Computed values

According to r²SCAN, the Clᵢ[0] defect in YbBi₂O₄Cl in P4/mmm (32-atom cell) has a maximum host-atom displacement Δr_max of 1.177 angstrom.
According to PBEsol, the (101̄0) magnesium sulfide surface in P6₃mc (10.4 Å film) has a CBM depth below vacuum of 4.03 eV.
According to PBEsol, the (10-10) surface of MgZn2F6 in P-31m (8.8 Å film) has a calculated minimum direct energy gap of 4.650 eV.
At the MACE-MPA-0 (machine-learned potential) level, NbCo5 in Cmmm shows a Hill-averaged shear modulus GH of 100.6 GPa, an aggregate Young's modulus Y (VRH) of 259.3 GPa, a Voigt-Reuss-Hill Poisson ratio ν_VRH of 0.289, a vL (polycrystal) of 6.128 km/s, a transverse elastic wave velocity in the polycrystal of 3.339 km/s and an elastic Debye temperature θD of 485.8 K.
According to HSE06, a (112̄0) slab of Zr₄CSb₂As (about 7 Å thick, with Sn for the outermost Sb) has a mean density of states in a window of roughly ±0.2 eV centred on EF of 0.643 states/eV per atom.
According to optB88-vdW, the (0001) D019 MoIr₃ surface (8.7 Å film) (remark: doubtful: it includes the strain energy of another functional's geometry) has a surface energy of 3.00 J/m2.
According to r2SCAN+SOC, the (010) Au₃GaSn surface in P2₁/m (4.2 Å film) has a vacuum work function of 4.52 eV.
According to MACE-MPA-0 (machine-learned potential), cadmium metaniobate in C2/m has a Hill-averaged shear modulus GH of 41.04 GPa, an aggregate Young's modulus Y (VRH) of 108.2 GPa, a maximum zone-centre vibrational frequency of the computational cell of 819.7 cm⁻¹, a Voigt-Reuss-Hill Poisson ratio ν_VRH of 0.318, a vL (polycrystal) of 5.436 km/s and a transverse elastic wave velocity in the polycrystal of 2.810 km/s.
According to PBEsol, a (100) slab of LaTaGe (about 8 Å thick (on the ordered crystal's own axes), with Y for the outermost La) has a mean density of states in a window of roughly ±0.2 eV centred on EF of 0.940 states/eV per atom.
According to r2SCAN+rVV10, the Br_Se defect in ordered MoSSe₀.₅Te₀.₅ in P6̄m2 (1 in 6) (remark: doubtful) has a ΔE_sub of 1.13 eV.
At the r²SCAN level, a neutral Pt-on-Y antisite (6-fold site) in Y2Pt5Cu5 in Pmmm (24-atom cell) shows an average outward displacement of the defect's nearest neighbors of -0.093 angstrom and a maximum host-atom displacement Δr_max of 0.280 angstrom.
According to PBEsol+D3, the Sb_Si defect in stannite-type Cu₂HgSiTe₄ (1 in 5) has a calculated widest band gap in the vicinity of the Fermi level of 0.281 eV and a calculated HOMO-LUMO energy gap ΔEHL of 0.000 eV.
At the HSE06 level, the P_C defect (site 2 of 8) in Ta₅Ti₃C₈ in R3m (12.5% P) shows a mean density of states in a window of roughly ±0.4 eV centred on EF of 0.291 states/eV per atom.
At the TASK level, the (112̄0) ordered Cd₀.₂Hg₀.₈Se₀.₄Te₀.₆ surface in R3m (6.8 Å film) shows an ionization potential of 5.28 eV.
At the r2SCAN+D3(BJ) level, the v_Se[0] defect (site 3 of 5) in ordered NbWS₁.₅Se₂.₅ in Pm (24-atom cell) shows a mean density of states in a window of roughly ±0.4 eV centred on EF of 0.385 states/eV per atom.
At the OFR2 level, NaLi₃PtO₄ in Cm (remark: doubtful: a missing or small moment may come from starting with too little spin, or none) shows a mean density of states in a window of roughly ±0.4 eV centred on EF of 0.720 states/eV per atom.